Simulation summary

Q: What does r2SCAN+rVV10 give for C₅H₁₂CuIN₂S (space group P1̄, triclinic)?
A: The me* (18° from a*) is 1.7 m₀, the effective mass mn* for electrons 21° away from the c axis is 2.7 m₀ and the electron effective mass at 4° from the b axis is 7.0 m₀.

Task: estimate the r2SCAN+rVV10 result for AgHg(BF₄)F₂ (space group P1, triclinic).
Answer: n-type DOS effective mass 0.80 m₀, effective density of states at the conduction band edge at room temperature 1.8e+19 cm⁻³, spacing of the two lowest CBs 3.51 eV, effective mass of holes 37 m₀, density of states effective mass of holes 26 m₀ and effective valence band density of states (300 K) 3.4e+21 cm⁻³

Q: What does r2SCAN+U give for Sr₂Mn(BO₃)₂ (space group C2/m, monoclinic)?
A: The single-crystal elastic constant C46 is 9.7 GPa.

Q: What does DFT (r2SCAN) give for Ti₂V₄Al₃C₃ (space group C2/c, monoclinic)?
A: The Drude plasma energy ħΩ_p is 2.74 eV, the Fermi velocity vF (rms) is 2.88 ×10⁵ m/s, the product of electrical resistivity ρ and carrier mean free path λ is 20.5 ×10⁻¹⁶ Ω m², the smallest intraband plasma frequency is 1.73 eV, the max. plasma freq. is 3.17 eV and the figure of merit ρλ along the optimal transport axis is 16.2 ×10⁻¹⁶ Ω m².